crystal, symmetry, system, theory, result
HfSn3S4Se2Te2, -, sheet, DFT-PBE, ⟨dNN⟩ 2.640 Å; distance between the outermost atomic planes 3.352 Å; a 7.549 Å; b lattice parameter 13.50 Å; mean Sn–neighbor distance (6 nearest neighbors) 2.749 Å; mean Hf–neighbor distance (6 nearest neighbors) 2.709 Å
La2NiS4, I4/mmm, -, DFT-PBE, average volume per atom 23.2 Å³ per atom